[r²SCAN+rVV10] clean InAs(001) β2(2×4), reaction 2 As (top layer) → As2(g) + a dimer vacancy (desorption of a group V dimer) at the two atoms of one dimer (bare As and bare As), the dimer is a top one, 2.96 nm² cell (remark: not checked against measurements; for the first to leave a perfect terrace): reaction energy including product desorption = 2.94 eV
[HSE06 on r²SCAN geometries] ZnSe in F-43m, antiphase boundary on (110), after sliding sideways from the ideal structure, under 2% tensile biaxial strain in the plane, repeated every 30 Å (remark: not checked against measurements): calculated band-gap shrinkage = 1.009 eV, valence band maximum relative to that of the perfect crystal = 0.801 eV, CBM shift relative to the perfect crystal = -0.208 eV, calculated bandgap of the fault-free crystal = 2.164 eV
[B2GP-PLYP-D3(BJ)//ωB97X-D3(BJ)] Y(OH) + OH dissociation channel of the isolated Y(OH)2 molecule (remark: not checked against measurements): energy required to break the bond at T = 0 K = 4.95 eV
[rev-vdW-DF2] reaction Ru(tmm)(CO)3* → Ru(tmm)(CO)2* + CO* on Ru(0001), tmm: trimethylenemethane (remark: this method puts whole depositions too far uphill): ΔrE for separately adsorbed species = -0.79 eV
[optB88-vdW//rev-vdW-DF2] step in which adsorbed CH2CO and adsorbed O react to give adsorbed CHCO and adsorbed OH on Rh(111) (remark: not checked against measurements): ΔrE for separately adsorbed species = 0.14 eV
[DFT (PBEsol)] Zn/Si co-doped zinc-blende AlN (12.5% Zn and 12.5% Si, as fractions of cation sites), stress-free, one quasi-random Al36Zn6Si6N48 cell (remark: not checked against measurements): lattice parameter a = 4.372 angstrom
[rev-vdW-DF2] Ru(CH3C(O)CC(CH3)O)(acac) adsorbed on Ru/Si-terminated CsCl-type RuSi(110), acac: acetylacetonate (remark: this method missed its lab check): E_f (vs. Ru(s), CH4(g), H2O(g), H2(g)) = 10.22 eV
[r²SCAN on r²SCAN+rVV10 geometries] bare W(110), C atom (in C3H9Si; bonded to 3 H and Si) of reacted SiHMe3 (split into C3H9Si (on W) and H (on W)), coverage 0.88 per nm² (remark: other products may be lower): Bader atomic charge q(C) in the electronic ground state = -0.71 e, Bader atomic charge q(C) in the core-hole final state, hole charge counted = -1.38 e, core-hole-induced increase in the adsorbate's Bader electron count (overestimates CT) = 0.54
[RPBE//r²SCAN+rVV10] clean Ge(001)-(2×1) capped with a single atomic layer of Si, reaction SiH3CH3(g) → SiH2CH3* + H* (dissociative adsorption) at the two atoms of one dimer (bare Si and bare Si), 2.56 nm² cell (remark: r2SCAN+rVV10 missed its lab check on barriers): Ea from the adsorbed state = 0.19 eV, transition-state energy relative to the separated reactants = 0.28 eV, reverse activation energy = 1.91 eV, Ea,overall (largest energy increase from any state to a later one) = 0.28 eV
[optB88-vdW//rev-vdW-DF2] IrCp(CO)2 adsorbed on Al/Ir-terminated IrAl(110) (remark: the same calculation in rev-vdW-DF2 missed its lab check): adsorption energy E_ads (negative = bound) = -2.76 eV, E_f (vs. Ir(s), CH4(g), H2O(g), H2(g)) = 7.36 eV
[HSE06 ΔSCF on r²SCAN+rVV10 geometries] amorphous SiO2 with a surface OH density of 4.1 nm⁻², N atom (in C7H20NSi, which has no bond to the surface; bonded to H, 2 C and Si; donating an H bond to O) of reacted SiMe3(NEt2) (turned into C7H20NSi (with H from the slab, with no bond to the surface)), coverage 0.69 per nm² (remark: its lab check passed, but had no case like this; one small patch, and a learned potential made the glass; the surface is metastable, as it has a lower form; other products may be lower): BE(N 1s) relative to E_vac of the surface prior to adsorption (single-line experimental calibration) = 406.02 eV
[r²SCAN with semicore states] indium gallium oxide (amorphous, 1 In per 5 Ga), O atom (bonded to 2 In and 1 Ga at 1.79 to 2.13 Å), defect-free, quenched sample 2 (remark: such values missed their lab check; a learned potential made the glass): ¹⁷O NMR quadrupolar coupling parameter C_Q = 4.91 MHz
[RPBE] Σ29 (423)[11-2] symmetric tilt grain boundary in bcc Mo (remark: the same calculation in r2SCAN missed its lab check): specific grain boundary energy = 1.846 J/m²
[RPBE ΔSCF on r²SCAN+rVV10 geometries] Ir(111) with a quarter monolayer of O adsorbed at fcc hollows in a (2×2) pattern, N atom (bonded to 3 C, and to Ir of the surface) of intact adsorbed NMe3, coverage 0.98 per nm² (remark: not checked against measurements): core-level N 1s binding-energy shift (relative to N bonded to 3 C in gaseous NMe3, after adding the adsorbate-free surface's work function) = 0.58 eV
[B2GP-PLYP-D3(BJ)//ωB97X-D3(BJ)] the gas-phase dissociative electron attachment e⁻ + C2H3F → CHF=CH⁻ + H, parent molecule: fluoroethylene (remark: not checked against measurements): thermochemical threshold at 0 K = 3.34 eV
[PBEsol on r²SCAN geometries] TiB2 (titanium diboride) in No. 191, Ni diffusing by the vacancy mechanism, on Ti's site, paired with a vacancy of Ti, rich limits set by the pure elements or spontaneous vacancies, ignoring other compounds (remark: the same calculation in r2SCAN missed its lab check; may not be converged with the cell's size; an upper bound; diffusion in real samples may be far faster): activation energy of diffusion with equilibrium vacancies, Ti-rich = 10.42 eV, activation energy of diffusion with equilibrium vacancies, B-rich = 7.03 eV
[CCSD(T)//ωB97X-D3(BJ)] F⁻ formation from gaseous HfF3 by electron-induced ion-pair dissociation, leaving HfF2⁺ (remark: not checked against measurements): thermochemical threshold at 0 K = 11.06 eV
[PBE0-D3(BJ)] the gas-phase reaction YCl2(OSiMe3) → YCl2 + OSiMe3: initial-state Y-O bond length for the ligand that is lost = 1.986 angstrom, sum of Wiberg-Mayer bond orders to the leaving ligand = 0.99, relaxed force constant (1/compliance constant) of the scissile bond = 324 N/m, QTAIM charge of the leaving ligand in the reactant = -0.69 e, electronic bond dissociation energy without fragment relaxation = 557 kJ/mol
[PBE0-D3(BJ)//ωB97X-D3(BJ)] gas-phase abstraction pathway from Ga(C2H5)3 + OH to Ga(CH3CH)(C2H5)2 + H2O: enthalpy change from reactants to products at 298 K = -100.3 kJ/mol
[rev-vdW-DF2//r²SCAN+rVV10] amorphous Si3N4 surface with 4.3 NH2 nm⁻² and 4.3 NH nm⁻², full inhibitor layer of pinacolborane (bound by HBpin + H* → BC6H12O2* + H2), 1.16 nm² cell, 1.7 molecules per nm² (remark: r2SCAN+rVV10 missed its lab check on layers' densities and losses; one patch of a glass that a learned potential made; the slab has a lower form): mean reaction energy per molecule = -1.19 eV, adsorption reaction energy of the weakest-bound molecule in the layer (negative = exothermic) = -1.21 eV
[HSE06 hybrid DFT] O interstitial in amorphous In-Ga-Zn-O (In:Ga:Zn = 1:4:1), at a site where it rests at charge 0 as a peroxide ion, with O bonded to Ga at 1.84 Å, Zn at 2.04 Å, and O bonded to In at 2.22 Å, Ga at 2.28 Å, Fermi level at the conduction band minimum, against ½O2 (remark: a learned potential made the glass; not checked against measurements, and a related check on crystals missed; one site in one model; includes a lasting rearrangement of the glass): formation energy of the defect in the 0 charge state = 1.14 eV, formation energy of the defect in the -2 charge state = -2.00 eV
[rev-vdW-DF2] bare buckled-dimer Si(100)-p(2×2) surface, band of the skeletal bend at N bonded to two C and Si (mixed with the motion of the slab's own bonds; skeletal bend at Si bonded to N and three Si; the lower in wavenumber of 2 such; one mode per cell) at the reacting site after the step Hf(NEtMe)4 → Hf(NEtMe)3* + NEtMe*, 1.2 nm² cell (remark: the product may have lower forms; less sure, as it couples to atoms that were held): harmonic normal-mode frequency = 362 1/cm
[HSE06 hybrid DFT] ZnInGaO4 (indium gallium zinc oxide) in No. 160, Gd_Zn center: distance between Gd and its nearest neighbor O in the +1 charge state = 2.15 angstrom, Δr(Gd) from the lattice site, q = +1 = 0.02 angstrom
[PBE0-D3(BJ)//ωB97X-D3(BJ)] homogeneous gas reaction in which RhCl3 and BH3 swap ligands to yield RhHCl2 and BH2Cl (remark: not checked against measurements; a ground state's spin is unsure; part of the path wasn't followed, so the barrier may be higher): singlet TS enthalpy at 298 K with respect to the isolated reactants (step 2 of 2) = -148.5 kJ/mol